First-principles data

* BeCN2 in I-42d, (110) surface, 8.1 Å film: DFT (LDA) (remark: doubtful: it includes the strain energy of another functional's geometry) surface energy γ 0.6 J m-2
* TaNiP in Pnma, (100) surface, 9.1 Å film: DFT-HSE06 DOS near EF (about ±0.2 eV) 0.373 states/eV per atom
* Ruddlesden-Popper K3Ni2F7, oxygen substituting for fluorine (OF) (site 3 of 3), 1 in 14: r2SCAN0 (remark: not the ground state) calculated E_LUMO − E_HOMO 3.977 eV, M_tot per cell 9 μ_B, maximum site-projected spin moment 1.857 μ_B
* VW5Mo6 in Immm: MS0 DOS near EF (about ±0.4 eV) 0.475 states/eV per atom
* monoclinic Ge3Te4(110) slab in C2/m, monoclinic, 11.4 Å film: DFT-HSE06 DOS near EF (about ±0.2 eV) 0.305 states/eV per atom
* In4GaAs2Sb3 in Imm2, (100) surface, 4.4 Å film: DFT-PBEsol calculated energy band gap 0.8 eV
* monoclinic ZrTaSn2S8 in P2/m, monoclinic, neutral zirconium on the tin site (ZrSn) (site 1 of 2), 24-atom cell: rev-vdW-DF2 DOS near EF (about ±0.4 eV) 0.285 states/eV per atom
* tetragonal TaCu3Zn2 in P4/mmm, tetragonal, neutral zinc on the copper site (ZnCu) (14-fold site), 24-atom cell, from the pure elements: r2SCAN+SOC E_form 0.1 eV
* Ca3PBr2Cl in P4/mmm: DFT-HSE06 mass per unit volume 2.910 g/cm3, mean NN distance 2.893 Å, a 5.787 Å, lattice parameter c 5.905 Å, avg. distance from Br to its 4 NNs 2.923 Å, avg. distance from Cl to its 4 NNs 2.893 Å
* tetragonal Ag3CuAl3(110) slab in I4mm, tetragonal, 10.5 Å film: vdW-DF-cx (remark: doubtful: it includes the strain energy of another functional's geometry) surface energy γ 1.2 J m-2
* triclinic Fe8Pt6CoPd in P-1, triclinic: PET-OMat-S (machine-learned potential) transverse sound velocity vt of the polycrystalline aggregate 2.325 km/s, θD^el 324.2 K
* monoclinic Ni2CuAl3 in P21/m, monoclinic, neutral copper on the nickel site (CuNi) (site 2 of 2), 24-atom cell: vdW-DF2 DOS near EF (about ±0.4 eV) 0.265 states/eV per atom